DFT results

According to RPBE//rev-vdW-DF2, *CH2C → *CHC + *H over W(110) has a forward activation barrier from the adsorbed reactant of 0.21 eV.
At the DD-PBE0 on HSE06 geometries level, a complex of carbon incorporated on the aluminum sublattice and an interstitial hydrogen atom in alpha-Al2O3 (charge +1, spin 1/2, about C1 symmetry, nucleus: O with 1 C at 1.39 Å and 3 Al at 1.95 to 2.22 Å, 1.39 Å from the atom with the most spin) (remark: this charge is never the stable one) shows a ¹⁷O isotropic hyperfine coupling constant of -15.4 MHz, an anisotropic ¹⁷O hyperfine coupling constant b (A∥ = a + 2b) of -14.2 MHz, a ¹⁷O CQ of -9.07 MHz and a spin-up minus spin-down electron count in the atom's Voronoi cell of 0.068 electrons.
According to LAK on r2SCAN geometries, an O atom (bonded to 4 In; 3.76 Å from the defect) at an O vacancy holding one H (charge +1; as H on metal; the missing O was bonded to 1 In and 2 Zn; nearest metals In at 1.8 Å, Zn at 2.1 Å, Zn at 2.7 Å, In at 3.6 Å and In at 3.6 Å) in In-Zn-O in the amorphous phase (In:Zn at. ratio 5:1) (remark: such values missed their lab check; a learned potential made the glass) has a ¹⁷O C_Q of -1.88 MHz.
According to r2SCAN + SOC, BeTa2 (I4/mcm, tetragonal) (r2SCAN-relaxed structure) has an areal ballistic conductance for transport normal to the (001) plane of 0.693 ×10¹⁵ S/m², an areal ballistic conductance for transport normal to the (100) plane of 0.538 ×10¹⁵ S/m², an areal ballistic conductance for transport normal to the (110) plane of 0.555 ×10¹⁵ S/m², an areal ballistic conductance for transport normal to the (101) plane of 0.663 ×10¹⁵ S/m² and an areal ballistic conductance for transport normal to the (111) plane of 0.643 ×10¹⁵ S/m².
According to HSE06 ΔSCF on r2SCAN+rVV10 geometries, a C atom (in C2H6, which has no bond to the surface; bonded to 3 H and C; one of 2 alike) of reacted AlMe3 (split into CH3Al (on F) and C2H6 (with no bond to the surface)) on fluorinated monoclinic HfO2(-111), with 18.3 F per nm² (coverage 0.76 per nm²) (remark: its lab check passed, but had no case like this; the surface is metastable, as it has a lower form; other products may be lower) has a binding energy Eb of the carbon 1s level with respect to the vacuum level of the surface without adsorbates (calibrated to one measured line) of 290.80 eV.
According to PBEsol ΔSCF on r2SCAN+rVV10 geometries, a surface Si atom (bonded to Ti and 2 Si, and to F and N of the adsorbate; 0.7 Å above the adsorbate-free surface's top heavy atom) beside reacted NF3 (split into N (on Si and Ti), F (on Si) and 2 × F (on Ti)) on clean C54-TiSi2(001) (at a coverage of 0.64/nm²) (remark: its lab check passed, but had no case like this; the thin slab distorts; the surface is metastable, as it has a lower form; other products may be lower) has a Si 2p3/2 core-electron binding energy (CEBE) from EF on a scale anchored to one measured line of 100.95 eV and a XPS chemical shift of Si 2p3/2 from the substrate component of 1.79 eV.
At the r2SCAN meta-GGA level, Ru on In's site in bixbyite In2O3 (Ia-3) (in its lowest form at each charge) (remark: not checked against measurements) shows an ε(+/2+) − Ev of 0.95 eV, a pressure coefficient of ε(+2/+1) − EV of -10 meV/GPa and a d(EC − ET)/dp, +2/+1 level of 44 meV/GPa.
At the PBEsol on r2SCAN geometries level, an Co atom inserted into amorphous GeSe2 (+2 charge state, Fermi level at the middle of the gap, averaged over supercells using the most stable site in each) (remark: not checked against measurements; a learned potential made the glass; the guest binds to a flaw of the glass in some cells) shows a solution energy referenced to bulk Co of 1.33 eV and an insertion energy relative to an isolated Co atom of -4.49 eV.
At the r2SCAN meta-GGA level, the metal with the most spin at an O vacancy (charge +1) in amorphous oxide with a metal composition of In:Ga:Zn = 1:2:1 (remark: not checked against measurements; a learned potential made the glass; this method's Ga and In couplings were 30 to 70% too small in two measured radicals; the isotropic part lacks core polarization; such forms are almost never the stable ones; some sites aren't minima in HSE06) shows an isotropic ⁶⁹Ga hyperfine coupling (mean over 24 sites where that is Ga) of 2054 MHz, an isotropic ⁶⁹Ga hyperfine coupling (lowest of 24 sites where that is Ga) of 740 MHz, an isotropic ⁶⁹Ga hyperfine coupling (highest of 24 sites where that is Ga) of 3813 MHz and a scatter (1σ) of the isotropic ⁶⁹Ga hyperfine coupling (over 24 sites where that is Ga) of 962 MHz.
According to ωB97M-V//ωB97X-D3(BJ), gaseous Hf(MeCp)(NMe2)2 (name: bis(dimethylamido)(methylcyclopentadienyl)hafnium) (remark: not checked against measurements) has a vertical ionization energy of 5.38 eV and an adiabatic IE of 5.16 eV.
According to r2SCAN meta-GGA, C-segregated Cu(001)/TiN(001) coincidence interface (solute on an Cu site 1.1 Å from the interface, one per 0.83 nm², 13:9 cell match, 33.7° rotation, TiN strain 1.5% and 1.5%) (remark: not checked against measurements; an idealized interface, with no sites tried inside the TiN) has a segregation energy relative to an interstitial site in bulk Cu (negative = favorable segregation) of -0.98 eV.
At the RPBE ΔSCF on r2SCAN+rVV10 geometries level, a surface Ru atom (bonded to 9 Ru, and to O of the adsorbate; level with the adsorbate-free surface's top heavy atom; one of 3 alike) beside intact adsorbed Si(OEt)4 on clean Ru(0001) (at a coverage of 0.99/nm²) (remark: its lab check passed, but had no case like this) shows a Ru 3d5/2 core-electron binding energy (CEBE) from EF on a scale anchored to one measured line of 279.75 eV and a XPS chemical shift of Ru 3d5/2 from the substrate component of -0.24 eV.
According to r2SCAN ΔSCF on r2SCAN+rVV10 geometries, a surface O atom (bonded to Si, and to W of the adsorbate; 0.1 Å above the adsorbate-free surface's top heavy atom) beside the adsorbed product of the step O-WF5* + NH3 → O-WF4(NH2)* + HF (earlier: WF6 binds at O-H and loses F as HF) on α-cristobalite SiO2(101) surface with 4.9 single silanol groups per nm² (at a coverage of 0.61/nm²) (remark: its lab check passed, but had no case like this; the product may have lower forms) has a binding energy Eb of the oxygen 1s level with respect to the vacuum level of the surface without adsorbates (calibrated to one measured line) of 538.44 eV, a XPS chemical shift of O 1s from the substrate component of 0.47 eV, an initial-state O 1s chemical shift referenced to the substrate signal of 1.19 eV and a final-state relaxation term in BE(O 1s) − BE(substrate O 1s) of -0.72 eV.
According to LAK on r2SCAN geometries, an In atom (bonded to 5 O; 3.54 Å from the defect) at interstitial H (charge -1; as a hydroxyl; nearest metals Zn at 2.6 Å, In at 2.7 Å, In at 2.8 Å, Zn at 2.9 Å and In at 3.1 Å) in amorphous In-Zn oxide (In:Zn = 2:1) (remark: such values missed their lab check, which had only other elements; a learned potential made the glass; it may ionize in a larger cell; metals trap two of the electrons, and in HSE06 such forms are almost never as stable as charge +1) has an indium-115 quadrupolar coupling C_Q of -95 MHz.
At the HSE06 ΔSCF on r2SCAN geometries level, an In atom (neighbours O at 2.04, 2.08, 2.08 and 2.09 Å; nearest metal In at 3.12 Å; 2.55 Å from the defect) at interstitial H (charge +1; as a hydroxyl; nearest metals Zn at 2.4 Å, In at 2.6 Å, Ga at 2.6 Å, In at 2.8 Å and In at 2.9 Å) in a-InGaZnO4 model prepared by cooling at 270 K/ps (remark: not checked against measurements; a learned potential made the glass; without the cell's charged background, about 0.2 eV higher per unit of positive charge) shows an In 3d binding energy relative to the average for indium in the defect-free film of 0.54 eV.
At the DFT (PBEsol) level, interstitial B at the Σ11 (113)[1-10] symmetric tilt grain boundary in L12 Al3Sc (one solute atom per 1.11 nm²) (remark: not checked against measurements) shows a ΔW_sep per solute atom (Rice-Wang), solute at the most stable site of either fracture surface, negative for embrittlement of 0.19 eV.
According to optB88-vdW//rev-vdW-DF2, the reaction CH3C(CH)N* → CH2C(CH)N* + H* on Si-terminated hexagonal MoSi2(10-11) (remark: not checked against measurements) has a reaction energy relative to isolated adsorbed species, without coadsorbate interactions of 0.20 eV.
At the LAK on r2SCAN geometries level, an O atom (bonded to 1 In and 3 Zn; 3.68 Å from the defect) at interstitial H (charge -1; as a hydroxyl; nearest metals Zn at 2.4 Å, Zn at 2.5 Å, In at 2.6 Å, In at 2.6 Å and In at 3.1 Å) in amorphous oxide with a metal composition of In:Ga:Zn = 5:1:6 (remark: such values missed their lab check; a learned potential made the glass; it may ionize in a larger cell; metals trap two of the electrons, and in HSE06 such forms are almost never as stable as charge +1; includes a lasting rearrangement of the glass) shows a ¹⁷O C_Q of 2.49 MHz.
At the r2SCAN ΔSCF on HSE06 geometries level, a Si atom (bonded to 3 O at 1.61 to 1.65 Å and 1 Si at 2.42 Å; 1.4 Å from the defect's centre; 5.1 Å into the amorphous SiO2 from the interface at the Ga face (0001) of GaN) at an O vacancy (charge 0; 4.4 Å into the amorphous SiO2 from the interface at the Ga face (0001) of GaN) in a stack of SiO2/GaN stack with interfaces on the polar GaN faces (remark: atoms' shifts narrowly missed their lab check; one small model of the interface; the frozen core made Si's shifts 12% too large in test molecules) shows a Si 2p CLS vs. the same atom with the defect absent of -0.72 eV.
At the ωB97M-V/SMD//B3LYP-D4 with 12 explicit outer waters plus a DLPNO-CCSD(T) correction found without them level, the ligand-exchange equilibrium [Ta(C2O4)(OH)3(H2O)] + C2H2O4 ⇌ [TaO(C2HO4)(C2O4)(H2O)2] + H2O in water (ligand, in any protonation state: oxalate) (remark: not checked against measurements, and ωB97M-V/SMD's mean absolute error on binding constants is 1.8 log units) shows a log K value for the reaction at 25 °C of 8.4.
At the PBE0-D3(BJ)/SMD//B3LYP-D4 level, the aqueous oxidation of the Si-Si bond of Si(SiH3)(PH2)(OH)-SiH3 (a cluster model of silicon with phosphorus) by HO2⁻ (stepwise oxidative pathway, 1 M etchant, 3 added explicit waters) (remark: this method missed its lab check) shows a Gibbs energy of activation at 25 °C taken as the largest increase from the reactants or any preceding minimum of 43.8 kJ/mol and a log10(k_Eyring/s⁻¹) per bond at 25 °C with 1 mol/L etchant of 5.1.
According to DFT (PBEsol), B1-phase GaN with Zn occupying 8.33% and Zr occupying 8.33% of cation sites (zero external stress, random alloy modelled by one Ga40Zn4Zr4N48 SQS) (remark: the same calculation in r2SCAN+rVV10 missed its lab check) has an E − Ewz of 660.9 meV per formula unit.
According to scalar-relativistic LDA, an isolated pair of neutral Ar and Sr atoms (lowest electronic state found, relative to the separate atoms) (remark: not checked against measurements) has an interatomic potential energy U(r) at r = 0.25 Å of 7522.3 eV, an interatomic potential energy U(r) at r = 0.3 Å of 4919.3 eV, an interatomic potential energy U(r) at r = 0.35 Å of 3413.9 eV, an interatomic potential energy U(r) at r = 0.4 Å of 2458.5 eV, an interatomic potential energy U(r) at r = 0.45 Å of 1754.4 eV and an interatomic potential energy U(r) at r = 0.5 Å of 1276.9 eV.
According to PBE0-D3(BJ) on r2SCAN+rVV10 geometries, one Ne atom in organosilica glass (SiCOH) with Si:CH3 = 3:1 (model composition Si30C10O55H30) (diffusion bottleneck in one simulation cell, ring of 9 Si + 9 O, center 2.15 Å from the nearest unperturbed host atom, closest contact d(Ne–H) = 2.27 Å) (remark: not checked against measurements; the glass is a bond-switching model) has an activation energy for permeation, from the gas phase to the top of the easiest path through the glass of 0.17 eV and a percolation barrier for diffusion through the glass, measured from the deepest site of 0.25 eV.
According to scalar-relativistic r2SCAN, an isolated pair of neutral Mn and Ba atoms (lowest electronic state found, spin-unrestricted) has a net unpaired electron count at an internuclear distance of 0.3 Å of 1, a net unpaired electron count at an internuclear distance of 0.35 Å of 3, a net unpaired electron count at an internuclear distance of 0.45 Å of 1, a net unpaired electron count at an internuclear distance of 0.5 Å of 1, a net unpaired electron count at an internuclear distance of 0.6 Å of 1 and a net unpaired electron count at an internuclear distance of 0.7 Å of 1.
At the r2SCAN on r2SCAN+rVV10 geometries level, polar orthorhombic Pca2₁ Hf0.5Zr0.5O2 with Sc on an Hf site paired with a vacant O site at the 180° domain wall on (010) (opposite sign of tetragonal distortion in the two domains, no polar-layer offset, local Pbca structure, cations layered along [001], defect of charge +1 at fractional coordinates (0, 0, 0) and (0.25, -0.25, 0.25) of the paraelectric parent, 3-coordinated oxygen site, wall area 53 Å² per defect, oxygen crosses the cation plane as the wall moves) (remark: not checked against measurements; uncorrected for its images' field, which can attract the wall) shows a barrier to the wall stepping through the defect in the more favorable direction of 0.947 eV, an activation energy for the domain wall to step through the defect (harder direction) of 1.024 eV, an overall migration barrier of the domain wall past the defect in the easier direction of 1.018 eV and an overall barrier to wall passage through the defect, higher-barrier direction of 1.024 eV.
At the HSE06 on r2SCAN geometries level, the O atom (of those within 4 Å) whose 1s level changes most at an O vacancy (charge +2) in amorphous In-Ga-Zn oxide (In:Ga:Zn = 1:4:1) (remark: such values missed their lab check; a learned potential made the glass; some sites include a lasting rearrangement of the glass) shows a site-averaged magnitude of C_Q for ¹⁷O (8 sites) of 4.81 MHz, a minimum absolute nuclear quadrupole coupling constant C_Q of oxygen-17 among 8 sites of 3.63 MHz, a greatest magnitude of C_Q = e²qQ/h for ¹⁷O among 8 sites of 6.84 MHz and a 1σ dispersion in the magnitude of C_Q (e²qQ/h) for ¹⁷O over 8 sites of 1.18 MHz.
According to LC-ωPBE-D3(BJ)/SMD//B3LYP-D4 with no outer waters, the aqueous conversion of [Cu(C3H2O4)(OH)(H2O)2]⁻ (square pyramidal, doublet, ligand bound by 2 carboxyl O) to [Cu(C3H2O4)(OH)(H2O)3]⁻ (square pyramidal, doublet, ligand bound by 1 carboxyl O) (balanced by liquid water; ligand, in any protonation state: malonate) (remark: not checked against measurements) has a standard Gibbs energy change at 25 °C of 33.0 kJ/mol.
According to harmonic transition-state theory on r2SCAN+rVV10//rev-vdW-DF2, the reaction Mo(cyclo[CCHCHCHCH])(Cp)* → Mo(Cp)* + cyclo[CCHCHCHCH]* on Si-terminated Mo3Si(110) (remark: the same calculation in rev-vdW-DF2 missed its lab check on barriers) has a decadic logarithm of the forward rate coefficient in s⁻¹ at 200 °C of 2.3, a decadic logarithm of the forward rate coefficient in s⁻¹ at 300 °C of 4.2, a decadic logarithm of the forward rate coefficient in s⁻¹ at 400 °C of 5.6 and a log10 of the reverse rate coefficient in s⁻¹ per surface site at 300 °C, for unit coverages of the reacting species of 1.7.
At the r2SCAN meta-GGA level, polar orthorhombic (Pca21) HfO2 with Ce on 6.25% of the cation sites (biaxially strained (0%) (111) film, single Hf30Ce2O64 SQS, coherent polarization reversal by exchange of the polar and nonpolar spacer layers) (remark: not checked against measurements) shows a relative energy of the reversed state (initial state = 0, dopants not redistributed) of 0.0 meV per formula unit and a switched charge density along c divided by two (Ps) of 49.4 μC cm⁻².
At the DFT (PBEsol) level, the Σ3 (55-7)/(-1-13)[1-10] asymmetric tilt grain boundary in fcc Ir (remark: the same calculation in r2SCAN missed its lab check) shows a γGB of 1.525 J m⁻².
At the DFT (PBEsol) level, P/N co-substituted anatase TiO2 with 1 P on the Ti sublattice and 1 N on the O sublattice per 8 f.u. (lowest-energy configuration found, zero stress, space group P1, axes of the ideal anatase cell with a ≤ b) (remark: the same calculation in PBEsol on the r2SCAN+rVV10 structure missed its lab check) shows a high-frequency dielectric constant along a of 6.59, an ε^∞_bb of 5.84 and a high-frequency dielectric constant along c of 5.82.